Calculated properties

crystal & system & method & remark & result \\
\hline
monolayer MoS2 & etch step Cl2(g) → Cl (held as an anion, near the surface but with no covalent bond to it) + Cl (on 1 S) (Cl2 breaking its Cl-Cl bond), A = 1.40 nm² per surface cell & r²SCAN+rVV10 & - & zero-point correction to the activation barrier (from the adsorbed state) -0.01 eV; zero-point correction to the transition-state energy (relative to the separated reactants) 0.00 eV; zero-point correction to the adsorption energy before reaction 0.01 eV; zero-point correction to the reaction energy (from the separated reactants to the product) 0.01 eV \\
H-terminated Si(001)-(2×1) under +3.0% biaxial strain & reaction BH3(g) + H* → BH2* + H2(g) (exchange with a surface group; the two bonds swap partners) at a surface Si atom, lateral cell area of 2.51 nm² & r²SCAN+rVV10 & the saddle covers only a later part of the step & zero-point correction to the activation barrier (from the adsorbed state) -0.16 eV; zero-point correction to the transition-state energy (relative to the separated reactants) -0.03 eV \\
hydroxylated m-ZrO$_2$(001), OH_br density = 7.5 nm⁻² (br = bridging) & reaction O-H* + Ti(OiPr)4 → O-Ti(OiPr)3* + iPrOH (first ligand exchange), lateral cell area of 1.07 nm² & r²SCAN+rVV10 & crowded by its periodic images & zero-point correction to the activation barrier (from the adsorbed state) -0.07 eV; zero-point correction to the transition-state energy (relative to the separated reactants) -0.07 eV \\
β-Si$_3$N$_4$(0001) slab capped with 6.0 NH$_2$/nm² and 6.0 NH/nm² & etch step (*N)2(*NH)Si(CH3) + HF(g) + H2O(g) → (*N)2(*NH)SiF + CH4(g) + H2O(g) (HF replacing CH3, with H2O as the proton's relay), 1.50 nm² slab model & r²SCAN+rVV10 & - & zero-point correction to the activation barrier (from the adsorbed state) -0.18 eV; zero-point correction to the transition-state energy (relative to the separated reactants) 0.02 eV; zero-point correction to the co-adsorption energy of both molecules before reaction 0.19 eV; zero-point correction to the reaction energy (from the separated reactants to the separated products) 0.04 eV \\
clean AlN(000$\bar{1}$)-(2×2) with Al adatoms & reaction H2(g) → H* + H* (dissociative adsorption; H goes to the Al adatom and H to the N rest atom) at an adatom and the nearest rest atom (bare Al and bare N), lateral cell area of 1.00 nm² & r²SCAN+rVV10 & - & zero-point correction to the activation barrier (from the adsorbed state) -0.03 eV; zero-point correction to the transition-state energy (relative to the separated reactants) 0.06 eV; zero-point correction to the adsorption energy before reaction 0.10 eV; zero-point correction to the reaction energy (from the separated reactants to the product) 0.22 eV \\
otherwise clean Si(001)-2×1, with its top layer of Ge & reaction SiH2Cl* → SiH2* + Cl* (decomposition of an adsorbed fragment; the group's Cl moves to a surface Ge atom that is three or more bonds from its site, and its Si atom bonds to a surface Ge atom that is two bonds from its site) at the two atoms of one dimer (Ge-SiH2Cl and Ge-Cl), 2.36 nm² cell & r²SCAN+rVV10 & - & zero-point correction to the activation barrier -0.02 eV \\
α-cristobalite SiO2(101) with 4.9 single silanols per nm² & reaction O-AlMe2* + H → O-AlMe(CH2)* + H2 (hydrogen abstraction by a radical; following O-H* + AlMe3 → O-AlMe2* + CH4; the grafted Al is bonded to one O and one OH of the surface), 1.63 nm² cell & r²SCAN+rVV10 & - & zero-point correction to the activation barrier (from the adsorbed state) -0.08 eV; zero-point correction to the transition-state energy (relative to the separated reactants) -0.04 eV; zero-point correction to the adsorption energy before reaction 0.03 eV; zero-point correction to the reaction energy (from the separated reactants to the separated products) -0.08 eV \\
hydroxylated HfO$_2$ (monoclinic) ($\bar{1}$11), 2.3 terminal + 2.3 bridging OH/nm^2 & reaction O-H* + AlEt3 → O-AlEt2* + C2H6 (first ligand exchange), lateral cell area of 1.31 nm² & r²SCAN+rVV10 & other bonds change too & zero-point correction to the activation barrier (from the adsorbed state) -0.09 eV; zero-point correction to the transition-state energy (relative to the separated reactants) -0.08 eV; zero-point correction to the reaction energy (from the separated reactants to the separated products) 0.07 eV \\
H-terminated Ge(110) (one H per surface Ge atom) & etch step (*Ge)(*GeH)2GeF + HCl(g) → (*Ge)(*GeH)GeClF + *GeH2 (HCl breaking the Ge-Ge chain bond), 1.36 nm² slab model & r²SCAN+rVV10 & - & zero-point correction to the activation barrier (from the adsorbed state) -0.12 eV; zero-point correction to the transition-state energy (relative to the separated reactants) -0.08 eV; zero-point correction to the adsorption energy before reaction 0.04 eV; zero-point correction to the reaction energy (from the separated reactants to the product) 0.05 eV \\
α-AlF3(01-12) at its fivefold site & ligand transfer F* + Si(CH3)4 → CH3* + SiF(CH3)3, which hands CH3 to a top Al atom (originally bonded to 5 F), 1.92 nm² cell & r²SCAN+rVV10 & - & zero-point correction to the activation barrier (from the adsorbed state) -0.04 eV; zero-point correction to the transition-state energy (relative to the separated reactants) 0.00 eV; zero-point correction to the adsorption energy before reaction 0.03 eV; zero-point correction to the reaction energy (from the separated reactants to the separated products) -0.02 eV \\
adsorbate-free Ru(0001) & reaction NH3 → NH2* + H* (dissociative adsorption), lateral cell area of 1.01 nm² & r²SCAN+rVV10 & - & zero-point correction to the activation barrier (from the adsorbed state) -0.18 eV; zero-point correction to the transition-state energy (relative to the separated reactants) -0.07 eV; zero-point correction to the adsorption energy before reaction 0.11 eV; zero-point correction to the reaction energy (from the separated reactants to the product) -0.05 eV \\
ScF$_3$(100) at its fivefold site & ligand transfer F* + SiCl2(CH3)2 → Cl* + SiFCl(CH3)2, which hands Cl to a top Sc atom (originally bonded to 5 F), A = 1.62 nm² per surface cell & r²SCAN+rVV10 & - & zero-point correction to the activation barrier (from the adsorbed state) 0.04 eV; zero-point correction to the transition-state energy (relative to the separated reactants) 0.08 eV; zero-point correction to the adsorption energy before reaction 0.04 eV; zero-point correction to the reaction energy (from the separated reactants to the separated products) 0.01 eV \\
hydroxylated rutile SnO$_2$(110) with 4.7 terminal OH and 4.7 μ-OH per nm² & reaction O-H* + ZnCl2 → O-ZnCl* + HCl (first ligand exchange), lateral cell area of 1.29 nm² & r²SCAN+rVV10 & sensitive to the slab's thickness & zero-point correction to the activation barrier (from the adsorbed state) -0.10 eV; zero-point correction to the transition-state energy (relative to the separated reactants) -0.09 eV; zero-point correction to the adsorption energy before reaction 0.02 eV; zero-point correction to the reaction energy (from the separated reactants to the separated products) -0.12 eV \\
bare GaN(10$\bar{1}$0) slab & etch step *NH2 + *NH → *N + NH3(g) (NH3 forming from NH2 and a neighbouring NH; once the site has reacted with 3 HF), 0.99 nm² slab model & r²SCAN+rVV10 & the initial surface may have a lower form & zero-point correction to the activation barrier -0.18 eV; zero-point correction to the reaction energy (to the separated products) -0.17 eV \\
H-covered (0001) surface of the 4H polytype of SiC, with bilayer steps & reaction Cl(g) + H* → HCl(g) (abstraction by a radical) at a surface C atom at a step's edge, lateral cell area of 2.62 nm² & r²SCAN+rVV10 & other bonds change too & zero-point correction to the activation barrier (from the start of the path) -0.21 eV; zero-point correction to the transition-state energy (relative to the separated reactants) -0.18 eV; zero-point correction to the adsorption energy before reaction -0.03 eV; zero-point correction to the reaction energy (from the separated reactants to the separated products) -0.12 eV \\
hydrogen-passivated silicon (001) 2×1 surface with one buried P atom just under the reaction site & reaction H* + H* → H2(g) (recombinative desorption) at neighbouring atoms of two dimers in one row (Si-H and Si-H), lateral cell area of 2.36 nm² & r²SCAN+rVV10 & - & zero-point correction to the activation barrier -0.15 eV; zero-point correction to the reaction energy (to the separated products) -0.16 eV \\
β-Ga$_2$O$_3$ (010), clean surface & ligand transfer O* + SO2Cl2 → O-SO2Cl* + Cl*, which hands Cl to a top Ga atom (originally bonded to 3 O), A = 1.37 nm² per surface cell & r²SCAN+rVV10 & the surface is metastable, as it has a lower form & zero-point correction to the activation barrier (from the adsorbed state) -0.02 eV; zero-point correction to the transition-state energy (relative to the separated reactants) 0.02 eV; zero-point correction to the adsorption energy before reaction 0.03 eV; zero-point correction to the reaction energy (from the separated reactants to the product) 0.06 eV \\
clean In0.5Ga0.5P(110) & reaction PH3(g) → PH2* + H* (dissociative adsorption; PH2 goes to the Ga atom and H to the P atom) at two bonded surface atoms (bare Ga and bare P), 1.36 nm² cell & r²SCAN+rVV10 & one random arrangement of the alloy & zero-point correction to the activation barrier (from the adsorbed state) -0.11 eV; zero-point correction to the transition-state energy (relative to the separated reactants) -0.04 eV; zero-point correction to the adsorption energy before reaction 0.07 eV; zero-point correction to the reaction energy (from the separated reactants to the product) 0.04 eV \\